Computed values

The mean spectrum of 32 random O atoms in amorphous In-Ga-Zn oxide (In:Ga:Zn = 4:1:1) (defect-free, 1 eV broadening, energy scale calibrated to ZnO's measured peak) was studied in r2SCAN with a full core hole (remark: such values missed their lab check; a learned potential made the glass), where its oxygen K-edge photoabsorption onset (defined by σ reaching 0.25 Mb) equals 531.73 eV, its absorption-weighted mean photon energy ⟨E⟩ at the O K edge from 528 to 548 eV equals 538.36 eV, its position of the 1st of 2 absorption peaks at the O K edge equals 533.8 eV and its O K-edge XAS peak position (peak 2 of 2) equals 537.5 eV. Within LC-ωPBE-D3(BJ)/SMD//B3LYP-D4, the aqueous cleavage of the Si-As bond of SiH2(OH)-AsH2 (a cluster model of arsenic-doped silicon) by water (direct mechanism in pure water, no adduct, 3 extra explicit H2O) (remark: this method missed its lab check; in ωB97M-V/SMD it lies below a neighboring minimum, so is no barrier from that side) is found to have a ΔG of TS2 vs. separated reactants (H transfer, 25 °C) of 51.9 kJ mol⁻¹. Within ωB97X-D3(BJ), gaseous MoCp2Br2 (name: dibromobis(cyclopentadienyl)molybdenum) is found to have a vibrational zero-point energy of 4.771 eV. the reaction AlH(Cp)* → AlH* + (Cp)* on Al/Ir-terminated IrAl(110) was studied in rev-vdW-DF2 (remark: this method puts whole depositions too far uphill), where its ΔrE for separately adsorbed species equals 0.19 eV.